Task: estimate the DFT-r2SCAN result for HfNiCu (Cmcm).
Answer: reflectance (450 nm) 54 %, reflectance (550 nm) 52 %, reflectance (633 nm) 51 % and reflectance (650 nm) 52 %

Task: estimate the r2SCAN with spin–orbit coupling result for PtS₂Cl₈ (P2₁/c).
Answer: valence spin splitting 0.00 meV, valence spin splitting coefficient α 0.00 eV Å, conduction spin splitting 0.00 meV and conduction spin splitting coefficient α 0.00 eV Å

Q: What does DFT-r2SCAN give for Fe3ZnGe (R-3m)?
A: The log moment slope with log volume is 0.65 and the hydrostatic bulk modulus is 121 GPa.

Task: estimate the r2SCAN shifted to the HSE06 gap result for Na₄Sc₃AlO₈ (R3̄m).
Answer: refractive index at 589 nm (across c) 1.87 and refractive index at 589 nm (along c) 1.77

Q: What does DFT-HSE06 give for CsMgScSe3 (P21/m)?
A: The calculated least direct gap is 2.76 eV and the calculated band gap with spin-orbit coupling is 2.70 eV.

Task: estimate the r2SCAN+rVV10 result for Y₆BiSb₃Te₂ (C2/m).
Answer: electrons per atom (filled shells, Y 4d) 2.1, electrons per atom (filled shells, Bi 6s) 1.6, band centre from the Fermi level (filled shells, Bi 6s) -11.36 eV, electrons per atom (filled shells, Bi 6p) 3.9, band centre from the Fermi level (filled shells, Bi 6p) -2.72 eV and electrons per atom (filled shells, Sb 5s) 1.5

Q: What does r2SCAN+rVV10 give for C₁₀H₁₈Cl₄CuN₄ (P1̄)?
A: The distance to the next valence band of its spin is 0.00 eV and the distance to the valence top of the other spin is 0.04 eV.

Q: What does DFT-HSE06 give for NaLi2AsO4 (Pmn21)?
A: The calculated least direct gap is 6.29 eV and the calculated band gap with spin-orbit coupling is 6.16 eV.

Task: estimate the r2SCAN with spin–orbit coupling result for CaCoTeO₆ (C2).
Answer: orbital moments (spins along [1 0 −0.70], Co) -0.006 μB and orbital moments (spins along [0.72 0 1], Co) 0.043 μB

Task: estimate the DFT-r2SCAN result for Y3AuGa12 (P4/mmm).
Answer: states at the Fermi level per eV per atom of its element (Y 4d) 0.43, states at the Fermi level per eV per atom of its element (Au 5d) 0.10, states at the Fermi level per eV per atom of its element (Ga 4s) 0.078 and states at the Fermi level per eV per atom of its element (Ga 4p) 0.23

Task: estimate the DFT-r2SCAN result for Sr₅Sn₃F (I4/mcm).
Answer: bulk modulus 34 GPa

Q: What does DFT-r2SCAN give for Lu₄(Te₄O₁₀)(SO₄)₄ (P1̄)?
A: The shear modulus is 27.2 GPa, the Young's modulus is 63.0 GPa, the Poisson ratio is 0.16, the density is 5.27 g/cm³, the hydrostatic bulk modulus is 27.3 GPa and the universal anisotropy index is 1.5.

Task: estimate the r2SCAN+U result for Ba₂LaFe₃O₈ (P4/mmm).
Answer: mean Bader basin volume (Ba) 21.5 Å³, mean Bader basin volume (La) 17.2 Å³, mean Bader basin volume (Fe) 8.6 Å³ and mean Bader basin volume (O) 12.9 Å³

Task: estimate the DFT-r2SCAN result for Pa₂IrS₆ (P2₁/c).
Answer: volume 20.4 Å³ per atom

Q: What does DFT-r2SCAN give for CrIrGa₂ (Fm3̄m)?
A: The permittivity at 633 nm (ε1) is 4.1 and the permittivity at 633 nm (ε2) is 16.

Q: What does DFT-r2SCAN give for Zr₂Rh₂In₃ (C2/m)?
A: The electrons per atom (filled shells, Zr 4d) is 2.9, the band centre from the Fermi level (filled shells, Zr 4d) is -2.18 eV, the electrons per atom (filled shells, Rh 4d) is 8.3, the band centre from the Fermi level (filled shells, Rh 4d) is -2.90 eV, the electrons per atom (filled shells, In 5s) is 1.1 and the band centre from the Fermi level (filled shells, In 5s) is -6.42 eV.

Q: What does DFT-r2SCAN give for PdSnAs2 (C2/m)?
A: The states at the Fermi level is 0.29 per eV per atom.

Q: What does DFT-r2SCAN give for Ca₂Au₃Al₄Si₂ (Cmmm)?
A: The permittivity at 633 nm (ε1) is -4.4 and the permittivity at 633 nm (ε2) is 11.

Task: estimate the DFT-r2SCAN result for VFeCo₂ (P4/mmm).
Answer: plasma frequency 4.78 eV, rms Fermi velocity 3.61 ×10⁵ m/s, resistivity times mean free path 8.99 ×10⁻¹⁶ Ω m², lowest plasma frequency 4.21 eV, highest plasma frequency 5.05 eV and resistivity times mean free path along best axis 7.87 ×10⁻¹⁶ Ω m²

Task: estimate the r2SCAN+U+rVV10 result for Tl₂MnBr₅ (Cm).
Answer: effective density of valence states at 300 K 9.1e+19 per cm³, distance to the next valence band of its spin 0.15 eV and distance to the valence top of the other spin 0.35 eV

Q: What does r2SCAN+rVV10 give for SrCa₂YSe₄ (P2/m)?
A: The volume is 26.1 Å³ per atom.

Task: estimate the DFT-r2SCAN result for YRu₂P₂ (I4/mmm).
Answer: states at the Fermi level per eV per atom of its element (Y 4d) 0.45, states at the Fermi level per eV per atom of its element (Ru 4d) 0.46 and states at the Fermi level per eV per atom of its element (P 3p) 0.14

Q: What does DFT-r2SCAN give for HoAu (Cmcm)?
A: The unscreened plasma energy of free electrons is 4.02 eV, the least unscreened plasma energy over polarisations is 3.78 eV, the lowest plasmon is 13.29 eV, the plasmonic quality −ε1/ε2 at 633 nm is 0.70, the sunlight absorbed by an opaque piece is 36 % and the daylight through a 10 nm film is 33 %.

Q: What does r2SCAN+rVV10 shifted to the HSE06 gap give for C12H2F8N2S4 (P21/c)?
A: The refractive index at long wavelengths is 1.89, the electronic permittivity is 3.57, the refractive index at 589 nm is 1.96, the birefringence at long wavelengths is 0.204, the birefringence at 589 nm is 0.251 and the Abbe number is 16.